Calculations on Mo2ErKO8 (Pbcn, No. 60) with DFT-r2SCAN yield a nearest neighbours (Mo–O) of 1.72 Å, a nearest neighbours (Er–O) of 2.26 Å and a nearest neighbours (K–O) of 2.71 Å.
With DFT-r2SCAN, we obtain for GaSr (Pnma, No. 62) a nearest neighbours (Ga–Ga) of 2.60 Å and a nearest neighbours (Sr–Ga) of 3.34 Å.
Calculations on Ni2MgCuBa2F14 (P-1, No. 2) with r2SCAN+U yield a nearest neighbours (Ni–F) of 1.75 Å, a nearest neighbours (Cu–F) of 1.89 Å, a nearest neighbours (Mg–F) of 2.00 Å and a nearest neighbours (Ba–F) of 2.60 Å.
With DFT-r2SCAN, we obtain for In2Au2Sc3 (Cmmm, No. 65) a nearest neighbours (Au–Au) of 2.73 Å, a nearest neighbours (Au–In) of 2.81 Å, a nearest neighbours (Sc–Au) of 2.88 Å and a nearest neighbours (Sc–In) of 3.15 Å.
With r2SCAN+rVV10, we obtain for AgRb4Cl6 (P4/mnc, No. 128) a nearest neighbours (Ag–Cl) of 2.41 Å and a nearest neighbours (Rb–Cl) of 3.23 Å.
Calculations on CsSrAs (Pnma) with r2SCAN+rVV10 yield a nearest neighbours (Sr–As) of 3.14 Å and a nearest neighbours (Cs–As) of 3.69 Å.
With DFT-r2SCAN, we obtain for Sc2W4Al3C3 (C2/c) a nearest neighbours (W–C) of 2.06 Å, a nearest neighbours (Sc–C) of 2.34 Å and a nearest neighbours (Al–Al) of 2.69 Å.
Calculations on V4MnCu3O14 (P1, No. 1) with r2SCAN+U yield a nearest neighbours (V–O) of 1.65 Å, a nearest neighbours (Cu–O) of 1.89 Å and a nearest neighbours (Mn–O) of 2.02 Å.
With DFT-r2SCAN, we obtain for VFeNaSe3 (P21/m, No. 11) a nearest neighbours (Fe–Se) of 2.37 Å, a nearest neighbours (V–Se) of 2.57 Å and a nearest neighbours (Na–Se) of 2.94 Å.
Calculations on ZrTe4Cl6 (P-1, No. 2) with r2SCAN+rVV10 yield a nearest neighbours (Zr–Cl) of 2.45 Å and a nearest neighbours (Te–Te) of 2.70 Å.
With r2SCAN+U+rVV10, we obtain for CuRb4Sb2Cl12 (C2/m, No. 12) a nearest neighbours (Cu–Cl) of 2.34 Å, a nearest neighbours (Sb–Cl) of 2.48 Å and a nearest neighbours (Rb–Cl) of 3.45 Å.
Calculations on WMgSr2N4 (Pmmn, No. 59) with DFT-r2SCAN yield a nearest neighbours (W–N) of 1.86 Å, a nearest neighbours (Mg–N) of 2.06 Å and a nearest neighbours (Sr–N) of 2.51 Å.
Calculations on WPbF5 (C2/c, No. 15) with r2SCAN+U yield a nearest neighbours (W–F) of 2.05 Å and a nearest neighbours (Pb–F) of 2.38 Å.
Calculations on C8H8ClCuN2 (P-1, No. 2) with r2SCAN+rVV10 yield a nearest neighbours (N–H) of 1.02 Å, a nearest neighbours (H–C) of 1.08 Å, a nearest neighbours (N–C) of 1.33 Å, a nearest neighbours (N–Cu) of 1.85 Å and a nearest neighbours (Cu–Cl) of 2.09 Å.
Calculations on Au5SnGe (P4/mmm) with DFT-r2SCAN yield a nearest neighbours (Au–Ge) of 2.66 Å, a nearest neighbours (Au–Au) of 2.95 Å and a nearest neighbours (Au–Sn) of 2.96 Å.
Calculations on NaSe2 (I-42d, No. 122) with r2SCAN+rVV10 yield a nearest neighbours (Se–Se) of 2.37 Å and a nearest neighbours (Na–Se) of 2.90 Å.